Simulation summary

- unsaturated bond on a Ge atom bonded to three other Ge atoms, close to the interface of GeO2 on Ge(001), 1.5 Å into the Ge from interface 2, total charge 0, reaction: Ge• + HF → Ge-F + H: RPBE (remark: one path at one site in one model; the released atom ends up bonded, not free; not checked against measurements) forward barrier 1.41 eV, reverse barrier 0.32 eV, reaction energy (final less initial state) 1.10 eV